Calculated properties

| crystal | case | functional | lowest Hirshfeld group spin population among the N(CH3)2 ligands | maximum spin population on an individual dimethylamide ligand from Hirshfeld analysis |
|---|---|---|---|---|
| gaseous Ti(NHMe)(NMe2)3⁺ | doublet, cation of: tris(dimethylamido)(methylamido)titanium | ωB97X-D3(BJ) | 0.01 | 0.92 |